r2SCAN on r2SCAN+rVV10 geometries predicts that a surface O atom (bonded to Si, and to Ta of the adsorbate; 0.3 Å below the adsorbate-free surface's top heavy atom) beside the adsorbed product of the step O-TaCl4* + SiH4 → O-TaHCl3* + SiH3Cl (earlier: TaCl5 binds at O-H and loses Cl as HCl) on (101) face of alpha-cristobalite SiO2 carrying 4.9 hydroxyls per square nanometre as single silanols (adsorbate coverage of 0.61 per nm²) (remark: the product may have lower forms) has a ground-state Bader charge of O of -1.34 e and a Bader charge of O with the core hole (hole charge included) of -0.81 e.